At the r²SCAN+rVV10 level, a restructured, hydroxylated h-La2O3(0001) surface bearing OH, after OH-to-Cl exchange at 2.5 sites per nm² (surface area of 1.20 nm² per cell) (remark: from a provisional projection) shows a mean Cl-La ICOHP (added Cl bonded to 3 La) of -2.01 eV and a mean Cl-La bond order ICOBI (added Cl bonded to 3 La) of 0.32.